{"formula": "B20 RuSi", "xc": "SCAN", "formation energy [eV/atom]": -0.68, "experiment": "RuSi (phase not stated): formation enthalpy = -84.098 kJ/mol"}